Calculated properties

At the HSE06 on r2SCAN geometries level, Te-doped Si$_3$Ge (P-4m2, 3.12% of Ge sites substituted, 3.8×10²⁰ cm⁻³) (ordered alloy phase, periodic dopants in the neutral charge state, undoped r2SCAN lattice vectors, spin-orbit effects omitted) (remark: not checked against measurements) shows a dopant scattering potential for electrons (rms matrix element times cell volume, between states 0.57 Å⁻¹ apart and 0.21 eV from the band edge) of 83 eV Å³.
According to optB88-vdW//rev-vdW-DF2, the reaction TaBr5(g) + 9/2 SiH2Cl2(g) → TaSi2(s) + 5/2 SiBr2(g) + 9 HCl(g) (remark: this method missed its lab check, putting depositions too far uphill) has an electronic reaction energy of 9.63 eV, a reaction free energy with each gas at 1 bar (200 °C) of 5.54 eV, a reaction free energy with each gas at 1 bar (300 °C) of 4.75 eV and a reaction free energy with each gas at 1 bar (400 °C) of 3.95 eV.
According to CCSD(T)//ωB97X-D3(BJ), the reaction of WOF$_4$ with SiHCl$_3$ to form WO(SiCl$_3$)F$_3$ and HF in the gas phase (remark: not checked against measurements) has a reaction enthalpy at 298 K of 129.7 kJ/mol.
At the HSE06 on r2SCAN geometries level, an O atom (bonded to 3 Ga; 3.78 Å from the defect) at an O vacancy (charge 0; the missing O was bonded to 3 Ga; nearest metals Ga at 1.4 Å, Ga at 1.5 Å, Ga at 2.3 Å, Ga at 3.3 Å and Ga at 3.3 Å) in amorphous Ga2O3 (remark: such values missed their lab check; a learned potential made the glass) shows a quadrupole coupling C_Q of ¹⁷O of 4.70 MHz.
According to r2SCAN meta-GGA, an O vacancy decorated with 2 H atoms in the interfacial region of Si$_4$O$_5$N$_2$ on Si(001) (0.6 angstroms inside the silicon from interface 2) (remark: one site in one model; a nearby site is lower; a lower state of another sort isn't counted; not checked against measurements) has a binding energy (positive if bound) relative to 2 separate atoms of interstitial H 5.5 Å into the Si (Fermi level at the VBM of Si) of 1.77 eV, a binding energy (positive if bound) relative to 2 separate atoms of interstitial H 5.5 Å into the Si (Fermi level at mid-gap of Si) of 2.53 eV and a binding energy (positive if bound) relative to 2 separate atoms of interstitial H 5.5 Å into the Si (Fermi level at the CBM of Si) of 2.66 eV.
According to HSE06 on r2SCAN geometries, AlP (F-43m) with Zn on 3.12% of the Al sites (7.6×10²⁰ cm⁻³) (periodic array of neutral dopants, at the undoped r2SCAN lattice, no spin-orbit coupling) (remark: not checked against measurements) has a dopant scattering potential for holes (rms matrix element times cell volume, between states 0.57 Å⁻¹ apart and 0.15 eV from the band edge) of 66 eV Å³.
According to r2SCAN with semicore states, an O atom (bonded to 1 Ga and 2 Zn at 1.79 to 1.92 Å) in amorphous Ga-Zn mixed oxide with a molar Ga-to-Zn ratio of 1:1 (quenched structure 6, no defects) (remark: such values missed their lab check; a learned potential made the glass) has a quadrupole coupling C_Q of ¹⁷O of 5.25 MHz.
At the r2SCAN+rVV10 level, t-Hf$_{0.5}$Zr$_{0.5}$O$_2$:Er (P42/nmc) with 6.25% Er on the cation sublattice and 1.56% charge-compensating V_O on the O sublattice (in-plane lattice fixed to the polar phase's (001) plane at -2% biaxial strain, most stable orientation of this phase, one Hf$_{15}$Zr$_{15}$Er$_2$O$_{63}$ special quasirandom structure) shows a mean bond length of O of 2.150 Å.
According to harmonic transition-state theory on r2SCAN+rVV10//rev-vdW-DF2, IrCl(CO)$_3$(ads) → Ir(CO)$_3$(ads) + Cl(ads) on Ir(111) at a Si precoverage of 7.8 nm⁻² (A = 1.03 nm²) (remark: the same calculation in rev-vdW-DF2 missed its lab check on clean surfaces' barriers; the surface itself rearranges; may be too fast, as any rise to the separated fragments isn't counted) has a log10 of the reaction probability per collision from the gas (300 °C) of 0.0.
According to HSE06 on r2SCAN geometries, heavily selenium-doped 3C-SiC (F-43m, doping concentration 3.0×10²¹ cm⁻³, 6.25% C-site substitution) (periodic charge-neutral doping, pristine r2SCAN lattice constants, SOC not included) (remark: not checked against measurements) has a Fermi level above the conduction band edge (undoped host with as many electrons in rigid bands) of 1.439 eV and a density of states at the Fermi level (undoped host with as many electrons in rigid bands) of 7.9e+21 per eV per cm³.
According to rev-vdW-DF2, atomic P adsorbed on Mo/Si-terminated tetragonal MoSi2(110) has a net Bader charge on the adsorbate of -1.11 e, a work function change on adsorption (one adsorbate per 1.25 nm²) of 0.19 eV and a highest harmonic wavenumber of the adsorbate of 362 cm-1.
According to RPBE, a single Al adatom at a B-type step on Al(111) with 50% Cu in the edge row, at every other site (remark: the same calculation in r2SCAN+rVV10 missed its lab check on metal adatoms; the added element's arrangement is assumed) has an adsorption energy at the step's foot, from the free atom (negative if bound) of -2.889 eV.
According to r2SCAN molecular dynamics, the recoil ejection of Ru from the surface of pristine Ru(10$\bar{1}$0) (kick 25° from the outward normal at a random open azimuth to the outermost Ru atom with 8 Ru-Ru bonds to the surface, 0.92 nm² cell at 0 K, single trajectory after a 11.24 eV recoil) has a force pulling the Ru back (at 128.13 fs) of 1.05 eV/Å, a force pulling the Ru back (at 162.59 fs) of 0.60 eV/Å and a force pulling the Ru back (at 201.72 fs) of 0.33 eV/Å.
According to r2SCAN meta-GGA, a nearest-neighbor O$_\text{F}$–Y$_\text{Ca}$ pair in fluorite calcium fluoride (charge +1, Cs symmetry, atom: the defect's O, with 1 Y, 3 Ca and 6 F as neighbours) has an on-site force constant (stiffest axis, with all other atoms held) of 8.26 eV/Å², an on-site force constant (middle axis, with all other atoms held) of 5.43 eV/Å² and an on-site force constant (softest axis, with all other atoms held) of 3.95 eV/Å².
At the r2SCAN+rVV10 level, a surface O atom (bonded to H and Zn; accepting an H bond from O; 0.6 Å above the adsorbate-free surface's top heavy atom) beside the adsorbed product of the step O-H* + ZrCp(NMe2)3 → O-Zr(C5H5)(NMe2)2* + HNMe2 on (0001)-oriented wurtzite-phase ZnO, surface-hydroxylated to 5.6 bridging OH groups/nm² (surface coverage 0.92 nm⁻²) (remark: the slab has an unscreened polarization field; the product may have lower forms) shows a bond length O-H of 0.96 Å, a bond length O-Zn of 1.93 Å and a hydrogen-bond length from H to its acceptor (accepted from O) of 1.59 Å.
According to ωB97M-V/SMD//B3LYP-D4, the Si-C bond-breaking step in wet etching of low-k SiCOH (modeled by the Si(OH)$_2$F-CH$_3$ cluster) by aqueous NH$_2$O⁻ (explicit solvation by 3 further H2O, 1 mol dm⁻³ etchant, by an associative mechanism) (remark: this method missed its lab check) has a Gibbs energy of the reactant complex relative to the separated reactants (25 °C) of -29.7 kJ/mol, a Gibbs energy of the first transition state relative to the separated reactants (Si-O forms, 25 °C) of 13.8 kJ/mol, a Gibbs energy of the first intermediate relative to the separated reactants (adduct, 25 °C) of -15.1 kJ/mol, a Gibbs energy of the second transition state relative to the separated reactants (Si-O forms and H transfer, 25 °C) of 67.3 kJ/mol, a Gibbs energy of the second intermediate relative to the separated reactants (adduct, 25 °C) of 52.4 kJ/mol and a Gibbs energy of the third transition state relative to the separated reactants (Si-C breaks and H transfer, 25 °C) of 114.4 kJ/mol.
At the TASK level, near-interface P_In in an Al$_2$O$_3$/InP(001) stack with an In-terminated InP surface (8.6 Å into the InP from interface 2, the lower cation-terminated (001) face of InP against Al2O3, at a site bonded to 4 P) (remark: one site in one model; shallow levels aren't counted; a stable charge may be missing) shows a stable charge with the Fermi level at the VBM of InP of 1 e and a stable charge with the Fermi level at the CBM of InP of -1 e.
According to r2SCAN meta-GGA, substitutional Mg on the Ga site at the P-core 30° Shockley partial in gallium(III) phosphide (GaP) in F$\bar{4}$3m, #216 (Burgers vector 1/6⟨112⟩, line along ⟨110⟩, glide plane (111), core structure: glide set, with its core atoms paired along the line, one defect per 15.4 Å of line) has a distance from Mg to its nearest atom (in the bulk, charge -1) of 2.46 Å and a Löwdin charge of Mg (in the bulk, charge -1) of 1.44 e.
At the HSE06 hybrid DFT level, the point defect Tc$_\text{Ge}$ in diamond-cubic germanium (M$_{tot}$ = 1 μ_B at q = 0, M$_{tot}$ = 0 μ_B at q = -1) shows a mass-weighted displacement ΔQ between the charge states (0/-1) of 1.04 amu^½ Å and a largest displacement of an atom between the charge states (0/-1) of 0.04 Å.
At the rev-vdW-DF2 level, solid Cr(C5H7O3)3 (C5H7O3 has SMILES COC(=O)C=C(C)[O-]) (P$\bar{1}$ molecular solid, 2 f.u. in each primitive cell, hypothetical packing borrowed from the analogous aluminum compound) shows a density of 1.461 g/cm³ and a lowest optical phonon wavenumber at Γ of 26 cm-1.
At the PBEsol on r2SCAN geometries level, an extra Hf atom in amorphous Ru50Zr50 (relaxed from the largest voids, mean over sites) (remark: not checked against measurements; a learned potential made the glass; other atoms move most in some hops) shows a solution energy at the easiest hop's saddle (against bulk Hf) of 1.04 eV.
According to DLPNO-CCSD(T)/CBS//B3LYP-D4 plus ωB97M-V/SMD solvation, the Si–C scission in SiF$_3$–CH=CH$_2$ by aqueous HF$_2$⁻ (low-k film cluster model, as made or after plasma exposure) (explicit solvation by 3 further H2O, 1 mol dm⁻³ etchant, by an associative mechanism) (remark: this method missed its lab check; the change with temperature is unreliable) has a log10 of the Eyring rate per bond in s⁻¹ (80 °C, 1 mol/L of etchant) of -2.0.
According to RPBE//r2SCAN+rVV10, the reaction GaCl3(g) → GaCl2* + Cl* (dissociative adsorption) at the two atoms of one dimer (bare As and bare As) on clean AlAs(001)-c(4×4)β (the dimer is the middle one of its block, 1.28 nm² cell) (remark: not checked against measurements) has an adsorption energy before reaction (negative if bound) of -0.06 eV and a reaction energy (from the separated reactants to the product) of 0.39 eV.
At the r2SCAN meta-GGA level, a Zn atom (bonded to 5 O; 3.89 Å from the defect) at interstitial H (charge -1; as a hydroxyl; nearest metals Ga at 2.4 Å, Ga at 2.4 Å, Zn at 2.6 Å, Ga at 3.2 Å and Ga at 3.3 Å) in a-InGaZnO$_4$ (cooling rate 3 K/ps) (remark: such values missed their lab check; a learned potential made the glass; it may ionize in a larger cell; metals trap two of the electrons, and in HSE06 such forms are almost never as stable as charge +1) shows a quadrupole coupling C_Q of ⁶⁷Zn of 18.2 MHz and a field-gradient asymmetry η of 0.72.